Calculated properties

Ba4GaAl5MoO16 (I-4m2), temperature: 300, mass of: Mo, mass: 183.8
functional: Boltzmann equation in the hybrid HSE06, with Mo's mass set to 183.8
mean width of the phonons, as a share of their frequency, at 300 K by the Boltzmann equation in HSE06, with one element's mass changed: 14.96 %

monoclinic PtVO₄ (C2/m, no. 12), temperature: 300, mass of: Pt, mass: 48.0
functional: Boltzmann equation in the hybrid HSE06, with Pt's mass set to 48
mean width of the phonons, as a share of their frequency, at 300 K by the Boltzmann equation in HSE06, with one element's mass changed: 1.13 %
share of the lattice thermal conductivity that is tunnelling between modes at 300 K by the Boltzmann equation in HSE06, with one element's mass changed: 1.17 %
share of the heat-carrying phonons' scattering that is by four-phonon collisions at 300 K by the Boltzmann equation in HSE06, with one element's mass changed: 3.9 %
free path beyond which half of the heat is carried at 300 K by the Boltzmann equation in HSE06, with one element's mass changed: 124.3 nm